DFT-PBEsol run on tetragonal ordered BaZr0.5Ti0.5O3 (P4/mmm, tetragonal), +3% [001] uniaxial strain finished: E_strained − E_unstrained = 9.616 meV atom⁻¹, uniaxial stress σ (positive in tension) = 7.266 GPa
rigid-ion Morse (force field) run on orthorhombic Sn2ZrSr3O9 (Cmmm, orthorhombic), -1% equibiaxial strain in (010) finished: E_strained − E_unstrained = 2.810 meV atom⁻¹, mean in-plane stress (negative in compression) = -3.317 GPa
PET-OMat-S (machine-learned potential) run on Fe7Ni (C2/m), +2% biaxial strain in the (001) plane, other dimensions held finished: E_strained − E_unstrained = 10.23 meV atom⁻¹, mean in-plane stress (negative in compression) = 6.994 GPa
DFT-PBE run on tetragonal SnHfSi2O8 (I-4m2, tetragonal), -3.6% equibiaxial strain in (001) finished: E_strained − E_unstrained = 34.08 meV atom⁻¹, mean in-plane stress (negative in compression) = -14.38 GPa
DFT-PBEsol run on palmierite-type Ba3Nb2O8 (R-3m), +3.6% shear strain between [0001] and [1-100] finished: E_strained − E_unstrained = 1.496 meV atom⁻¹, tangential stress = 0.794 GPa
PET-OMat-S (machine-learned potential) run on tetragonal Al2CoRu (P4/mmm, tetragonal), -1% [110] uniaxial strain finished: E_strained − E_unstrained = 0.978 meV atom⁻¹, uniaxial stress σ (positive in tension) = -2.512 GPa
DFT-PBE run on tetragonal PbFe2BaO6 (P4/mmm, tetragonal), -2.4% equibiaxial strain in (001) (remark: doubtful) finished: E_strained − E_unstrained = 10.98 meV atom⁻¹
PET-OMAD-S+D3(BJ) (machine-learned potential) run on rhombohedral Sb3AsSe3 (R3m, rhombohedral), +2.4% [1-100] uniaxial strain finished: E_strained − E_unstrained = 1.513 meV atom⁻¹, uniaxial stress σ (positive in tension) = 0.743 GPa
DFT-PBE run on trigonal Sc2YN3 (P-3m1, trigonal), +1.6% [1-100] uniaxial strain finished: E_strained − E_unstrained = 3.168 meV atom⁻¹, uniaxial stress σ (positive in tension) = 5.045 GPa
EAM (force field) run on trigonal Al2Cu2Pd2Au3 (P3m1, trigonal), -0.75% [0001] uniaxial strain finished: E_strained − E_unstrained = 0.364 meV atom⁻¹, uniaxial stress σ (positive in tension) = -0.998 GPa
DFT-r2SCAN run on Zn2GaIn3O8 (R-3m), +1.2% biaxial strain in the (0001) plane finished: E_strained − E_unstrained = 3.026 meV atom⁻¹, mean in-plane stress (negative in compression) = 3.421 GPa
PET-MAD-S 1.6+D3(BJ) (machine-learned potential) run on rhombohedral ordered Sc0.75Al0.25N (R-3m, rhombohedral), -2.4% [0001] uniaxial strain, lateral dimensions fixed finished: E_strained − E_unstrained = 9.115 meV atom⁻¹, uniaxial stress σ (positive in tension) = -11.98 GPa